## molybdenite (MoS2) (space group P63/mmc), fluorine-for-sulfur substitution (F_S)
DFT-HSE06 results
remark: The perfect crystal gains by a distortion that a defect or a carrier set off in another calculation, so it is probably unstable at 0 K, and these numbers are for the undistorted form
ZPL of the conduction-band-to-defect transition (initial charge state +1): 0.82 eV
lattice relaxation energy for electron capture by the +1 charge state: 0.36 eV
mean phonon energy ħω for electron capture at q = +1: 23 meV
lower-bound estimate of the Huang–Rhys parameter S for electron trapping in charge state +1: 15.3
classical barrier for nonradiative electron capture in the +1 charge state: 0.15 eV
Eem (radiative e⁻ capture, initial charge +1): 0.46 eV

## (110) zinc-blende CdTe surface, CdTe-terminated, with CdTe beneath
r2SCAN+rVV10 results
out-of-plane displacement of outer cadmium atoms (positive away from the slab centre): -0.61 angstrom
out-of-plane displacement of outer tellurium atoms (positive away from the slab centre): 0.22 angstrom

## ScOCl (space group Pmmn), magnesium-for-scandium substitution (Mg_Sc)
r2SCAN+rVV10 with HSE06 band edges results
remark: further charges may be stable
luminescence band width at 300 K for capture of an electron by the defect with charge 0: 0.58 eV

## CdP2 (space group Pna21), Ge on P's site, site 4a at 0.12 0.44 0.35
r2SCAN with HSE06 band edges results
ε(+/0) − Ev: 0.09 eV
Ec − ε(+/0): 2.03 eV
ε(0/−) − Ev: 0.72 eV
Ec − ε(0/−): 1.39 eV